Simulation summary

With HSE06, we obtain for Si5C2N4 (P63cm) a net magnetic moment of 0.00 μB/atom.

Calculations on In1 Se4 Zr2 (P2/m) with r2SCAN+rVV10 yield a net magnetic moment of 0.00 μB/atom.

Calculations on Al1 Si1 Ta1 (Cmcm) with r2SCAN yield a net magnetic moment of 0.00 μB/atom.

With r2SCAN, we obtain for Cr2 F1 O3 (Amm2) (remark: the magnetic order is undecided) a net magnetic moment of 0.83 μB/atom.

Calculations on Hf4 Ni1 Pt3 (Pmm2) with r2SCAN yield a net magnetic moment of 0.00 μB/atom.

With r2SCAN, we obtain for La1 N1 Ni1 (P42/mmc) a net magnetic moment of 0.00 μB/atom.

Calculations on Al1 Mg2 S8 Sc3 (R-3m) with r2SCAN yield a net magnetic moment of 0.00 μB/atom.

Calculations on Os1 Ru3 Sn2 Ta1 Y1 (R3m) with r2SCAN yield a net magnetic moment of 0.00 μB/atom.